RPBE run on Se solute occupying a host-atom site in the Σ5 (210)/[001] symmetric tilt GB of fcc Cu, one Se atom per 0.14 nm² of GB area, tension normal to the GB at 0 K, lateral lattice parameters fixed, 30-site bicrystal, minimum width 3.6 Å, GB spacing 12 Å (remark: not checked against measurements) finished: last normal stress before it first gives way = 2.9 GPa
GGA-PBEsol run on K substituting for Au at the Σ7 (321)[-111] symmetric tilt grain boundary in fcc Au, one K atom per 0.32 nm² of boundary, pulled along its normal at 0 K with the lateral lattice held, 44-site bicrystal 5.1 Å across at its narrowest with boundaries 12 Å apart (remark: not checked against measurements) finished: last normal stress before it first gives way = 2.5 GPa